Simulation summary

We ran r2SCAN+rVV10 on C on S's site beside a vacancy of S across the layer in free-standing monolayer 2H-MoS2 (remark: such values missed their lab check) and found that its (+1/0) donor level above the valence band is -0.24 eV, its (+1/0) donor level below the conduction band is 2.00 eV, its (+1/0) charge transition level relative to the vacuum level is -6.40 eV, its (0/-1) acceptor level above the valence band is 1.55 eV, its (0/-1) acceptor level below the conduction band is 0.22 eV and its (0/-1) charge transition level relative to the vacuum level is -4.61 eV. We ran HSE06 on r2SCAN geometries on a Zn atom (bonded to 4 O; 2.34 Å from the defect) at interstitial H (charge +1; as a hydroxyl; nearest metals Zn at 2.3 Å, Zn at 2.4 Å, Zn at 2.4 Å, Zn at 2.5 Å and Zn at 2.9 Å) in In-Zn-O in the amorphous phase (In:Zn at. ratio 1:5) (remark: such values missed their lab check; a learned potential made the glass; includes a lasting rearrangement of the glass) and found that its QCC C_Q for Zn-67 is 21.6 MHz. When the gas-phase ion-pair dissociation e⁻ + WF$_{5}$Cl → WF$_{4}$Cl⁺ + F⁻ + e⁻ is calculated with ωB97M-V//ωB97X-D3(BJ) (remark: not checked against measurements), the thermochemical threshold E$_{th}$(0 K) is 10.19 eV. We ran one-shot HSE06 on r2SCAN+rVV10 orbitals and geometries on a free-standing (-101) film of 8 cation layers cut from monoclinic (P21/c) HfO2 (with 4 H2O taken up on each face per 35 Å² cell) (remark: this method missed its lab check; some molecules are loosely bound and turn easily; sensitive to the arrangement of H; the k-mesh can miss a band edge) and found that its IP (bulk VBM, average of both sides) is 6.83 eV. We ran PBEsol ΔSCF on r2SCAN+rVV10 geometries on an N atom (in C2H6N; bonded to 2 C, and to 2 Ru of the surface) of the adsorbed product of the step Ti(NMe2)4 → Ti(NMe2)3* + NMe2* on Ru(0001), with a quarter layer of O in hcp hollows (2×2) (coverage 0.99 per nm²) (remark: its lab check passed, but had no case like this; the product may have lower forms) and found that its binding energy E$_{b}$ of the nitrogen 1s level with respect to the Fermi energy after calibration to one experimental line is 398.87 eV. When the Σ11 (113)[1-10] symmetric tilt grain boundary in diamond-cubic Ge is calculated with PBEsol (remark: not checked against measurements), the grain boundary energy per unit area is 0.345 J m-2. We ran r2SCAN+rVV10 on r2SCAN geometries on cleavage through a sheet of interstitial H in the (111) plane of Si (space group Fd-3m) (3.9 H per nm² or 1 per 2 primitive cells of the plane, neutral cell, cut between atomic planes 2.36 Å apart) (remark: not checked against measurements; may depend on the slab's thickness; less certain, as the guest may lift the face's reconstruction) and found that its change in relaxed cleavage energy per hydrogen atom (energy of segregation from the crystal to the cleaved surface, negative means embrittlement) is -2.67 eV, its relative change in relaxed W$_{sep}$ vs. the pure crystal is -50.6 % and its relaxed W$_{sep}$ (total for the two surfaces) is 1.63 J m-2. We ran ωB97M(2) with measured sublimation enthalpies on the reaction Mo((CH3)3CN)2(N(CH3)2)2(g) + 3/4 NH3(g) → Mo(s) + 5/2 CH3C(CH3)NH(g) + 2 HN(CH3)2(g) + 1/4 CH3CN(g) (remark: the same calculation in ωB97M-V missed its lab check) and found that its enthalpy change of the reaction at 298 K is 1.27 eV. We ran ωB97X-D3(BJ) on gaseous RuCp(SiH3)(CO)2⁻ (doublet, anion of: dicarbonyl(cyclopentadienyl)(silyl)ruthenium) and found that its zero-point vibrational energy is 3.393 eV. We ran transition-state theory with Eckart tunneling on PBE0-D3(BJ)//ωB97X-D3(BJ) on the reaction Pt(CH$_{3}$)$_{2}$(CO)$_{2}$(g) + SiH$_{4}$(g) → Pt(SiH$_{3}$)(CH$_{3}$)(CO)$_{2}$(g) + CH$_{4}$(g) (remark: not checked against measurements) and found that its log₁₀[k$_{∞}$(100 °C)/(cm³ molec⁻¹ s⁻¹)] is -25.6, its log₁₀[k$_{∞}$(200 °C)/(cm³ molec⁻¹ s⁻¹)] is -23.1, its log₁₀[k$_{∞}$(300 °C)/(cm³ molec⁻¹ s⁻¹)] is -21.4 and its log₁₀[k$_{∞}$(400 °C)/(cm³ molec⁻¹ s⁻¹)] is -20.2. When aqueous [SnF3(OH)]²⁻ (seesaw, singlet) is calculated with B3LYP-D4/C-PCM with 12 explicit outer waters, the ⟨d(Sn–F)⟩ is 2.267 Å, the average tin–hydroxide bond distance is 2.122 Å, the H-bond count with outer waters (solute as donor) is 1 and the number of H-bonds accepted by the solute from the outer waters is 8. We ran r2SCAN on an O atom (bonded to 2 In and 1 Zn; to 3 In and 1 Zn without the defect; 2.43 Å from the defect) at an O vacancy (charge +2; the missing O was bonded to 1 In, 1 Ga and 2 Zn; nearest metals Zn at 2.1 Å, In at 2.5 Å, Ga at 2.6 Å, Zn at 2.7 Å and Zn at 3.5 Å) in amorphous mixed oxide of indium, gallium and zinc in the atomic proportions 4:2:3 (remark: such values missed their lab check; a learned potential made the glass; includes a lasting rearrangement of the glass) and found that its ¹⁷O C_Q is 6.05 MHz and its EFG asymmetry parameter η is 0.22. We ran RPBE on substitutional Ge in α-Co (remark: this method missed its lab check) and found that its change in defect formation energy at -1.5% volumetric strain under hydrostatic deformation is 40 meV, its change in defect formation energy at +1.5% volumetric strain under hydrostatic deformation is -41 meV, its E$_{f}$(ε) − E$_{f}$(0) for biaxial strain ε = -2% in the (001) plane is 60 meV, its E$_{f}$(ε) − E$_{f}$(0) for biaxial strain ε = +2% in the (001) plane is -98 meV, its formation energy relative to the unstrained crystal at -1% strain under [100] uniaxial stress is 8 meV and its formation energy relative to the unstrained crystal at +1% strain under [100] uniaxial stress is -14 meV. When the Cl interstitial in β-MoSi$_{2}$ is calculated with r2SCAN, the d$_{NN}$(Cl–Si) at q = +1 is 2.13 Å and the d$_{NN}$(Cl–Si) at q = -1 is 2.06 Å. When a Cu-vacancy complex (Cu$_{\mathrm{Rh}}$–V$_{\mathrm{Rh}}$) in face-centered cubic Rh (at the global minimum of its migration energy profile) is calculated with PBEsol (remark: a rival form or path lies close; this method missed its lab check), the V$_{rel}$ is -6.0 Å3. We ran transition-state theory on HSE06-D3(BJ)//r2SCAN+rVV10 on the reaction O-H* + MoCl5 → O-MoCl4* + HCl at a full inhibitor layer of ethanol (bound by EtOH + OH* → C2H5O* + H2O; 5.4 per nm²), less one molecule per cell, on a-Al$_{2}$O$_{3}$ with an OH site density of 7.2 sites/nm² (surface cell area 1.11 nm², p = 10 Pa) (remark: not checked against measurements; from a constrained structure, not a true saddle; one patch of a glass that a learned potential made; the slab has a lower form; with estimated vibrations) and found that its log10(k/s⁻¹) from the adsorbed state at 400 °C is -0.5.